{"compound": "gaseous Rh(acac)(C4H6)", "system": "name: (acetylacetonato)(butadiene)rhodium", "method": "G0W0@ωB97X-D3(BJ)//ωB97X-D3(BJ)", "remark": "not checked against measurements", "binding energy of occupied level 7, counted from the highest, with levels of like energy grouped [eV]": 10.8, "binding energy of occupied level 8, counted from the highest, with levels of like energy grouped [eV]": 11.9, "binding energy of occupied level 9, counted from the highest, with levels of like energy grouped [eV]": 12.2, "binding energy of occupied level 10, counted from the highest, with levels of like energy grouped [eV]": 12.8, "binding energy of occupied level 11, counted from the highest, with levels of like energy grouped [eV]": 13.2, "binding energy of occupied level 12, counted from the highest, with levels of like energy grouped [eV]": 13.5}